The (11-20) surface of Ni2AuAlSb2 (space group R3m) (4.2 Å film) was studied in PBEsol (remark: doubtful), where its density of states within about 0.2 eV of the Fermi level equals 0.717 states/eV per atom.
trigonal AuCuSnBi (space group P3m1) was studied in PBE, where its density of states within about 0.2 eV of the Fermi level equals 0.450 states/eV per atom.
tetragonal Ta₂Mo₂CN(100) surface (space group I4̄m2) (4.3 Å slab) was studied in r2SCAN, where its density of states within about 0.2 eV of the Fermi level equals 0.658 states/eV per atom.
Within vdW-DF-C09, cubic IrSi₂ (space group Fm3̄m) is found to have a density of states within about 0.2 eV of the Fermi level of 0.342 states/eV per atom and a mean Fermi velocity of 8.171 10⁵ m/s.